First-principles data

FeO (space group C2/c, no. 15) (double counting: following, kelvin: 600) was studied in PBEsol+DMFT at 600 K, where its magnetic ions' share of the states at the poorer edge of the gap by DMFT, taken as 0 if there is no gap or a wide band sets it equals 0.00 %.
The (0001) surface of Ba2PtCu (space group P63/mmc) was studied in r²SCAN (remark: on (0001), next to Ba, Cu and Pt), where its barrier to splitting adsorbed N2 in r2SCAN equals 2.37 eV, its barrier to splitting gaseous N2 in r2SCAN equals 2.08 eV, its energy of N2's fragments side by side in r2SCAN equals 1.66 eV and its transition-state energy for splitting N2 in r2SCAN equals 2.079 eV.
Within G0W0 from r2SCAN (with r2SCAN's spin-orbit coupling added), Ba2Sc2O5 (space group Ima2, no. 46) is found to have a theoretical excess of the least direct gap over the band gap by G0W0 with spin-orbit coupling of 0.00 eV.
a Sc5Te2(001) slab (space group Cmcm, no. 63) was studied in r2SCAN+rVV10, where its surface energy equals 1.05 J/m2.
Within DD-RSH-CAM with spin-orbit coupling, ScInS3 (space group Cmc2_1, no. 36) is found to have a theoretical band gap of 3.38 eV.
Within r2SCAN, against HSE06's band edges, F at an interstitial site in TiSn7O16 (space group Immm, no. 71) is found to have a defect's donor level, below the conduction-band bottom of 1.29 eV, a defect's acceptor level, above the valence-band top of 2.10 eV and a defect's deepest level, from the nearer band edge of 1.29 eV.
The (201) surface of BaYFe2O5 (space group Pmma) was studied in r²SCAN, where its surface energy equals 0.90 J/m2.
Within r²SCAN, the (101) surface of Ba2Si5N8 (space group Pmn21) (remark: may be polar) is found to have a surface energy of 1.97 J/m2.
Within r2SCAN+rVV10, MgCd8Zn23Te32 (space group P-42m, no. 111) is found to have a net magnetic moment of 0.00 μB/atom.
Np2Ni3Si (space group P63/mmc) was studied in r²SCAN, where its formation energy equals -0.50 eV/atom.
klockmannite CuSe was studied in r²SCAN, where its density equals 5.95 g/cm³, its energy above competing phases equals 22 meV/atom, its cohesive energy equals 3.39 eV/atom and its states at Fermi level equals 0.29 per eV per atom. Experimentally, it has a density of 6.128 g/cm³ (klockmannite, 298 K, X-ray cell volume) and a cohesive energy of 3.12 eV per atom (heats of formation).
a Hf8Sn7GeO32(011) slab (space group Fmmm, no. 69) was studied in r²SCAN, where its surface energy equals 1.42 J/m2.
Within r²SCAN, TiNbAlC (space group P-3m1, no. 164) is found to have a volume of 14.2 Å³/atom.
Rb8Na15AgSb8Se32 (space group I-4, no. 82) was studied in HSEsol, where its volume equals 31.1 Å³/atom.
Ho3Pt4Al4 (space group Immm) was studied in r2SCAN+rVV10 (remark: 4f moments left out), where its net magnetic moment equals 0.00 μB/atom.
Within r2SCAN (on a learned potential's structures, which DFT didn't relax again where its forces were small, with any size correction from that potential's own relaxations), La2Pd2O5 (space group P4_2/m, no. 84) (ion: Cu, by: interstitial, directions: 1) is found to have a migration barrier for interstitial Cu along the easiest path of 2.349 eV.